Sc2PdAu(110) surface in P4/mmm, 4.7-Å-thick slab by r2SCAN meta-GGA => DOS near E_F (about ±0.2 eV) 0.834 states/eV per atom
La6In2Sb, (10-10) surface slab, thickness t ≈ 8 Å (ordered-cell indices) by PBEsol+SOC => DOS near E_F (about ±0.2 eV) 1.738 states/eV per atom
VCoGe(010) surface in Pnma, 3.6-Å-thick slab by r2SCAN meta-GGA => DOS near E_F (about ±0.2 eV) 1.199 states/eV per atom
Sc2AuAl3(10-10) surface in P6_3/mmc, 9.3-Å-thick slab by r2SCAN meta-GGA => DOS near E_F (about ±0.2 eV) 0.824 states/eV per atom